AsGeSe (space group No. 52), F substitutional on Se; DD-RSH-CAM (remark: a charge may not be stable; this method missed its lab check on levels); free-to-bound emission linewidth at 300 K (hole capture in charge state 0): 0.45 eV
*C2H4 → *CH2CH + *H over Mo(321); harmonic transition-state theory on optB88-vdW//rev-vdW-DF2 (remark: the same calculation in rev-vdW-DF2 missed its lab check on barriers); log10 of the forward rate constant in s⁻¹ at 200 °C: 8.1; log10 of the forward rate constant in s⁻¹ at 300 °C: 9.1; log10 of the forward rate constant in s⁻¹ at 400 °C: 9.8; log10 kb (s⁻¹ per site, unit coverages) at 300 °C: 3.7; log10 of the reactive sticking coefficient at 300 °C: 0.0